Simulation summary

| compound | system | theory | remark | solute segregation energy from the preferred site in bulk molybdenum (negative for binding) [eV] |
|---|---|---|---|---|
| W diffusion along the coincidence interface of Mo(110) with Ti-terminated TiN(111) | matched at 14:13 surface cells, rotated by 0.8°, TiN strained by 0.2% and -2.7% | DFT-PBEsol | the same calculation in r2SCAN missed its lab check; an idealized interface | 0.01 |